Calculated properties

Formula  Symmetry  lab value  Method  Result
Ga2 Mn3 O8  C2/m, monoclinic  -  r2SCAN+U  bulk modulus 134 GPa
Ca1 Mn1 O4 Sr1  I4mm, tetragonal  -  HSE06  free path beyond which half of the heat is carried at 300 K by the Boltzmann equation in HSE06 18.9 nm; share of the heat-carrying phonons' scattering that is by four-phonon collisions at 300 K by the Boltzmann equation in HSE06 14.5 %; share of the lattice thermal conductivity in HSE06 at 300 K that is left in grains of 50 nm 69.1 %
Ge5 Ti6  Ibam, orthorhombic  -  r²SCAN  resistivity at 300 K of a square wire 8 nm wide in r2SCAN, with any correction for spin-orbit coupling 97.6 μΩ cm; Drude lifetime of the electrons at 300 K in r2SCAN, with any correction for spin-orbit coupling 6.7 fs; phonon-limited resistivity at 77 K by Ziman's formula in r2SCAN, with any correction for spin-orbit coupling 23.20 μΩ cm; plasma energy in r2SCAN, with any correction for spin-orbit coupling 2.05 eV; rise of the phonon-limited resistivity with temperature at 300 K in r2SCAN, with any correction for spin-orbit coupling 0.373 % per K; ratio of the highest to the lowest resistivity by direction in r2SCAN, with any correction for spin-orbit coupling 5.71
YVO₄ (yttrium vanadate)  I4₁/amd, tetragonal  band gap 3.5 eV (host of activated phosphor)  HSE06  calculated band gap 4.59 eV